1. trigonal ordered MoSe1.5Te0.5 (space group No. 156), biaxially strained by -3% in the (0001) plane: PBE+D3(BJ) lattice strain perpendicular to the (0001) planes 1.321 %